Formula  Space group  System  Method  Result
hafnium lead sulfide Hf$_{2}$PbS  P-6m2  -  DFT-r2SCAN  volume per atom 20.2 Å^3/atom
iron platinum nitride Fe$_{3}$PtN  Pm-3m  -  DFT-r2SCAN  volumetric mass density 10.99 g/cm³; formation energy with respect to competing phases -13 meV atom⁻¹; cohesion energy 5.11 eV/atom; DOS at the Fermi level 0.66 per eV per atom
cesium sodium iodide Cs$_{2}$NaI  R-3m  -  DFT-r2SCAN  volumetric mass density 2.43 g/cm³; formation energy with respect to competing phases 80 meV atom⁻¹; cohesion energy 1.73 eV/atom; DOS at the Fermi level 0.23 per eV per atom
intermetallic TcAl  P4/mmm  -  DFT-r2SCAN  total magnetic moment per atom 0.00 Bohr magnetons per atom
BaZn  Pm-3m  -  DFT-r2SCAN  volumetric mass density 4.96 g/cm³; formation energy with respect to competing phases 31 meV atom⁻¹; cohesion energy 1.91 eV/atom; DOS at the Fermi level 0.72 per eV per atom
barium silver copper selenide BaAgCu$_{3}$Se$_{3}$  Cmcm  -  DFT-r2SCAN  E$_{form}$ -0.70 eV/atom
intermetallic Nb$_{6}$MoPd  R-3m  -  r2SCAN+rVV10, from the optical spectrum  free-carrier plasma frequency ω$_{p}$ 5.83 eV
ZrNF  P21/c  -  r2SCAN+D4  volume per atom 12.6 Å^3/atom
TiOBr  Pmmn  -  rev-vdW-DF2  E$_{form}$ -2.25 eV/atom
Cu$_{2}$GeS$_{3}$  Imm2  -  DFT-HSE06  volume per atom 18.6 Å^3/atom
niobium cobalt phosphide NbCo$_{2}$P$_{3}$  P-6m2  -  DFT-r2SCAN  E$_{form}$ -0.66 eV/atom
sulvanite Cu3VS4  P-43m  element: Cu  harmonic phonons in HSE06 (as a correction to r2SCAN's)  HSE06 frequency of the softest zone-centre optic mode (negative when imaginary) 88 cm⁻¹; ω$_{max}$(Γ) (HSE06, no LO-TO splitting) 463 cm⁻¹; phonon ω$_{min}$ over cell-doubling q (HSE06, < 0 if imaginary) 45 cm⁻¹; wavenumber of the largest imaginary mode at the HSE06 level (written as negative, 0 if absent) 0 cm⁻¹; maximum phonon frequency (HSE06) 476 cm⁻¹; average vibrational frequency calculated with the HSE06 hybrid functional 233 cm⁻¹